DFT results

formula	space group	case	theory	remark	result
non-crystalline SiO$_2$ with 4.1 surface OH groups per square nanometer	-	reaction O-H* + Mo(C6H6)2 → O-Mo(C6H6)(C6H6·H)* at a full inhibitor layer of (dimethylamino)trimethylsilane (bound by SiMe3(NMe2) + H* → SiC3H9* + C2H7N; 2.8 per nm²), less one molecule per cell,, cell footprint 1.45 nm²	HSE06-D3(BJ)//r2SCAN+rVV10	not checked against measurements; a structure isn't fully relaxed; one patch of a glass that a learned potential made; the slab has a lower form	ΔE$_{TS}$ (vs. separated reactants) 1.59 eV; TS energy on the inhibited surface relative to that on the uninhibited surface, each at its best site 1.45 eV; E(adsorbed products) − E(separated reactants) 0.20 eV
InGaZnO$_4$ in the amorphous state	-	O atom (neighbours Ga at 1.96 Å (which has 4 O), Ga at 2.00 Å (4 O), Ga at 2.02 Å (5 O), In at 2.17 Å (5 O); 2.41 Å from the defect) at an O vacancy (charge +2; the missing O was bonded to 1 In, 2 Ga and 1 Zn; nearest metals In at 2.3 Å, Zn at 2.3 Å, Ga at 2.4 Å, Ga at 2.7 Å and Ga at 2.9 Å)	LAK ΔSCF on r2SCAN geometries	not checked against measurements; a learned potential made the glass; includes a lasting rearrangement of the glass; without the cell's charged background, about 0.2 eV higher per unit of positive charge	O 1s binding energy relative to the average for oxygen in the defect-free film 1.05 eV
rhombohedral LiNbO$_3$	No. 161	point defect Cr$_{Li}$	r2SCAN	this charge state isn't settled	Bader charge of the Cr atom in charge state +1 1.80 e
the gas-phase ion-pair formation e⁻ + WF(NH2) → WF⁺ + NH2⁻ + e⁻	-	-	PBE0-D3(BJ)//ωB97X-D3(BJ)	not checked against measurements; a ground state's spin is unsure	thermodynamic energy threshold E$_{thr}$ at 0 K 11.72 eV
clean β-Si$_3$N$_4$(0001) surface	-	band of the N-C stretch of CH3 bonded to N (mixed with the C-C stretch of CH3 bonded to C; skeletal bend at Si bonded to four N; the lower in wavenumber of 2 such; one mode per cell) at the reacting site after the step Hf(NEtMe)4 → Hf(NEtMe)3* + NEtMe*, cell covering 1.5 square nanometres	PBEsol	such values missed their lab check in r2SCAN+rVV10; the product may have lower forms	ω$_{harm}$ 993 cm-1
NiAl	No. 221	zinc diffusing by the vacancy mechanism, occupying the Ni lattice site, associated with a missing Ni atom	r2SCAN	-	Bader charge on Zn in the most stable configuration -1.03 e; magnetic moment of the zinc atom in the minimum-energy configuration 0.0 μB; defect-induced volume change upon relaxation, lowest-energy state 1.7 Å3; nearest zinc-aluminum separation in the lowest-energy state 2.54 Å; nearest zinc-nickel separation in the lowest-energy state 2.82 Å
single gas-phase pair of neutral Si and Br atoms	-	CM-frame energies, classical scattering off the repulsive wall of the lowest electronic state found	scalar-relativistic Hartree-Fock	not checked against measurements	momentum-transfer cross section at 100 eV 3.71 Å²; momentum-transfer cross section at 300 eV 2.07 Å²; momentum-transfer cross section at 1000 eV 1.02 Å²; momentum-transfer cross section at 3000 eV 0.470 Å²
Hf(MeCp)2Me(OMe) adsorbed on amorphous Al2O3 with 7.2 OH per nm²	-	undissociated, 0.45 molecules/nm²	ωB97M-V//r2SCAN+rVV10	not checked against measurements; one small patch, and a learned potential made the glass; the surface is metastable, as it has a lower form; a bond of the surface opens	adsorption energy, negative when adsorption is favourable -1.68 eV